Computed values

When Cs2SiTeS2 in C2/m is calculated with r²SCAN+rVV10, the DOS-weighted average of E − E_VBM over occupied Te 5p states is -0.90 eV, the S 3p PDOS per atom integrated over occupied states is 4.8 and the DOS-weighted average of E − E_VBM over occupied S 3p states is -2.37 eV.

We ran r²SCAN on hexagonal Sn2CrTi6 in No. 189 and found that its V/N is 18.0 Å³ per atom.